First-principles data

In(101)–rock salt-structured TiN(110) interface by r2SCAN+rVV10 => work of separation 1.89 J/m², work of adhesion (at most twice the metal's surface energy) 1.03 J/m², contact angle 0 degrees, spacing 2.33 Å